formula, symmetry, theory, result
Rb2TiI4F2, C2/m, r2SCAN+rVV10, F 2p PDOS per atom integrated over occupied states 5.5; centroid of the occupied F 2p PDOS (E_VBM = 0) -4.85 eV
hexagonal V6BP2, "P-62m, No. 189", r2SCAN, V 3d PDOS per atom integrated over occupied states 4.0; V 3d-band center vs. EF (occupied states) -2.06 eV; B 2p PDOS per atom integrated over occupied states 2.8; B 2p-band center vs. EF (occupied states) -3.33 eV; P 3p PDOS per atom integrated over occupied states 3.7; P 3p-band center vs. EF (occupied states) -4.97 eV
triclinic LiPtH2F8, "P-1, No. 2", r2SCAN+rVV10, Pt 5d PDOS per atom integrated over occupied states 7.0; centroid of the occupied Pt 5d PDOS (E_VBM = 0) -4.35 eV; H 1s PDOS per atom integrated over occupied states 0.3; centroid of the occupied H 1s PDOS (E_VBM = 0) -6.48 eV; F 2p PDOS per atom integrated over occupied states 5.5; centroid of the occupied F 2p PDOS (E_VBM = 0) -3.18 eV
tetragonal SrEuBr2F2, "P4mm, No. 99", r2SCAN+rVV10, F 2p PDOS per atom integrated over occupied states 5.7; centroid of the occupied F 2p PDOS (E_VBM = 0) -7.46 eV
CaInGa2, P4/mmm, r2SCAN, In 5s PDOS per atom integrated over occupied states 1.2; In 5s-band center vs. EF (occupied states) -5.23 eV; In 5p PDOS per atom integrated over occupied states 2.1; In 5p-band center vs. EF (occupied states) -3.11 eV; Ga 4s PDOS per atom integrated over occupied states 1.4; Ga 4s-band center vs. EF (occupied states) -5.61 eV
orthorhombic Cs3Zn(NO3)I4, "Pnma, No. 62", r2SCAN+rVV10, I 5p PDOS per atom integrated over occupied states 5.6; centroid of the occupied I 5p PDOS (E_VBM = 0) -0.94 eV; O 2p PDOS per atom integrated over occupied states 4.5; centroid of the occupied O 2p PDOS (E_VBM = 0) -3.38 eV
hexagonal CaLa2Si6, "P6/mmm, No. 191", r2SCAN, La 5d PDOS per atom integrated over occupied states 2.3; La 5d-band center vs. EF (occupied states) -2.65 eV; La 4f PDOS per atom integrated over occupied states 0.2; La 4f-band center vs. EF (occupied states) -1.33 eV; Si 3p PDOS per atom integrated over occupied states 2.9; Si 3p-band center vs. EF (occupied states) -3.95 eV
K3TlP2O7, C2221, r2SCAN, K 3p PDOS per atom integrated over occupied states 6.0; centroid of the occupied K 3p PDOS (E_VBM = 0) -11.99 eV; Tl 6s PDOS per atom integrated over occupied states 1.8; centroid of the occupied Tl 6s PDOS (E_VBM = 0) -2.55 eV; Tl 6p PDOS per atom integrated over occupied states 0.5; centroid of the occupied Tl 6p PDOS (E_VBM = 0) -2.93 eV
Hf4RhIr3, I4/mmm, r2SCAN, Hf 5d PDOS per atom integrated over occupied states 2.9; Hf 5d-band center vs. EF (occupied states) -3.58 eV; Rh 4d PDOS per atom integrated over occupied states 8.3; Rh 4d-band center vs. EF (occupied states) -3.28 eV; Ir 5d PDOS per atom integrated over occupied states 8.0; Ir 5d-band center vs. EF (occupied states) -3.61 eV
orthorhombic TiTaVIr, "Pmmm, No. 47", r2SCAN, Ir 5d PDOS per atom integrated over occupied states 7.8; Ir 5d-band center vs. EF (occupied states) -4.03 eV
Pd5Te6, C2/m, r2SCAN, Pd 4d PDOS per atom integrated over occupied states 9.2; Pd 4d-band center vs. EF (occupied states) -3.16 eV; Te 5s PDOS per atom integrated over occupied states 1.8; Te 5s-band center vs. EF (occupied states) -11.64 eV; Te 5p PDOS per atom integrated over occupied states 4.1; Te 5p-band center vs. EF (occupied states) -3.39 eV
URh5Zn2, I4/mmm, r2SCAN, Zn 3d PDOS per atom integrated over occupied states 10; Zn 3d-band center vs. EF (occupied states) -7.24 eV